Calculated properties

Q: What does r2SCAN+rVV10 give for Ti4CO2 (I4/mmm)?
A: The net spin moment is 0.00 Bohr magnetons per atom.

Task: estimate the r2SCAN+rVV10 result for Mn2Au2Te (Cmcm).
Answer: net spin moment 0.00 Bohr magnetons per atom

Task: estimate the r2SCAN+rVV10 result for FRe$_3$Se$_4$ (C2/m).
Answer: net spin moment 0.00 Bohr magnetons per atom

Task: estimate the HSE06 result for As$_2$CaMg$_2$ (P-3m1).
Answer: net spin moment 0.00 Bohr magnetons per atom

Q: What does r2SCAN+rVV10 give for N$_2$O$_7$Ru (Cmcm)?
A: The net spin moment is 0.00 Bohr magnetons per atom.

Task: estimate the r2SCAN+rVV10 result for FeMgNiSe$_4$Sn (Pmmm).
Answer: net spin moment 0.04 Bohr magnetons per atom

Q: What does r2SCAN+rVV10 give for FNbO$_4$Se (R3)?
A: The net spin moment is 0.00 Bohr magnetons per atom.

Q: What does r2SCAN+rVV10 give for As$_3$Cu$_2$SrTa (P222$_1$)?
A: The net spin moment is 0.00 Bohr magnetons per atom.

Task: estimate the r2SCAN+rVV10 result for SbScSe$_2$ (Pm).
Answer: net spin moment 0.00 Bohr magnetons per atom

Task: estimate the r²SCAN result for Nb$_2$O$_6$Ru (Pbcn).
Answer: net spin moment 0.00 Bohr magnetons per atom

Q: What does r²SCAN give for As$_2$GeSr$_5$ (P-1)?
A: The net spin moment is 0.00 Bohr magnetons per atom.

Task: estimate the r2SCAN+U result for O$_3$TiV (R-3).
Answer: net spin moment 0.00 Bohr magnetons per atom

Q: What does r2SCAN+rVV10 give for VSI (P21/m) (remark: the magnetic order is undecided)?
A: The net spin moment is 0.67 Bohr magnetons per atom.

Q: What does r²SCAN give for C$_2$MgY$_2$ (I4/mmm) (remark: the magnetic order is undecided)?
A: The net spin moment is 0.09 Bohr magnetons per atom.

Q: What does r²SCAN give for In4Si (Cmcm)?
A: The net spin moment is 0.00 Bohr magnetons per atom.

Task: estimate the r2SCAN+U result for Li$_3$MnO$_4$ (lithium manganate(V)) (P-43m).
Answer: net spin moment 0.00 Bohr magnetons per atom